First-principles data

formula & space group & functional & result \\
\hline
Rb$_{2}$CrAgH$_{6}$ & P-3m1, No. 164 & r²SCAN & ⟨q$_{Bader}$⟩(Rb) 0.82 e; ⟨q$_{Bader}$⟩(Cr) 1.20 e; ⟨q$_{Bader}$⟩(Ag) 0.23 e; ⟨q$_{Bader}$⟩(H) -0.51 e \\
Pd7Ag5 & Pmm2 & r²SCAN & ⟨q$_{Bader}$⟩(Pd) -0.08 e; ⟨q$_{Bader}$⟩(Ag) 0.12 e \\
K$_{2}$MnHf$_{2}$Se$_{6}$ & C2/m, No. 12 & r2SCAN+rVV10 & ⟨q$_{Bader}$⟩(K) 0.81 e; ⟨q$_{Bader}$⟩(Mn) 1.20 e; ⟨q$_{Bader}$⟩(Hf) 2.13 e; ⟨q$_{Bader}$⟩(Se) -1.18 e \\
NbV$_{5}$Ir$_{2}$ & P-4m2, No. 115 & r²SCAN & ⟨q$_{Bader}$⟩(Nb) 0.76 e; ⟨q$_{Bader}$⟩(V) 0.80 e; ⟨q$_{Bader}$⟩(Ir) -2.38 e \\
ErNiAl4 & Cmcm & r²SCAN & ⟨q$_{Bader}$⟩(Er) 1.42 e; ⟨q$_{Bader}$⟩(Ni) -3.73 e; ⟨q$_{Bader}$⟩(Al) 0.58 e \\
Ba$_{2}$SrNpS$_{6}$ & P2$_{1}$/c, No. 14 & r2SCAN+rVV10 & ⟨q$_{Bader}$⟩(Ba) 1.52 e; ⟨q$_{Bader}$⟩(Sr) 1.51 e; ⟨q$_{Bader}$⟩(Np) 2.04 e; ⟨q$_{Bader}$⟩(S) -1.10 e \\
MnIr6Ga5 & Immm & r²SCAN & ⟨q$_{Bader}$⟩(Mn) 0.99 e; ⟨q$_{Bader}$⟩(Ir) -0.90 e; ⟨q$_{Bader}$⟩(Ga) 0.88 e \\
ScMg$_{14}$Zn & P4/mmm, No. 123 & r²SCAN & ⟨q$_{Bader}$⟩(Sc) 0.82 e; ⟨q$_{Bader}$⟩(Mg) 0.10 e; ⟨q$_{Bader}$⟩(Zn) -2.15 e \\
Li$_{4}$MnSbO$_{6}$ & C2, No. 5 & r2SCAN+U & ⟨q$_{Bader}$⟩(Li) 0.90 e; ⟨q$_{Bader}$⟩(Mn) 1.81 e; ⟨q$_{Bader}$⟩(Sb) 3.00 e; ⟨q$_{Bader}$⟩(O) -1.40 e \\
TbFe3(BO3)4 & R32 & r2SCAN+U & ⟨q$_{Bader}$⟩(Tb) 2.29 e; ⟨q$_{Bader}$⟩(Fe) 2.02 e; ⟨q$_{Bader}$⟩(B) 2.42 e; ⟨q$_{Bader}$⟩(O) -1.50 e \\
TaNbO$_{4}$ & C2/m, No. 12 & r²SCAN & ⟨q$_{Bader}$⟩(Ta) 2.91 e; ⟨q$_{Bader}$⟩(Nb) 2.07 e; ⟨q$_{Bader}$⟩(O) -1.25 e \\
IrPt$_{2}$Zn$_{6}$ & C2/m, No. 12 & r²SCAN & ⟨q$_{Bader}$⟩(Ir) -0.71 e; ⟨q$_{Bader}$⟩(Pt) -0.94 e; ⟨q$_{Bader}$⟩(Zn) 0.43 e \\